AlP (P42/mnm) by r2SCAN meta-GGA -> volume 21.5 Å³ per atom
monoclinic KNaGe$_2$H$_6$ (Pm) by DFT (PBEsol) -> volume 14.5 Å³ per atom
rhombohedral Hg$_4$SnS$_4$Te (R3m) by r2SCAN meta-GGA -> volume 23.0 Å³ per atom
cubic NaCu$_2$ (Fd-3m) by DFT (PBEsol) -> volume 15.0 Å³ per atom
orthorhombic BaV$_2$O$_6$ (Pbam) by HISS -> volume 13.0 Å³ per atom
MnZnP2O7 (C2) by DFT (PBEsol) -> volume 11.0 Å³ per atom
orthorhombic Gd$_3$C (Immm) by HSE06 hybrid DFT -> volume 26.9 Å³ per atom
tetragonal NaGaGeSe$_4$ (I-4) by r2SCAN meta-GGA -> volume 28.0 Å³ per atom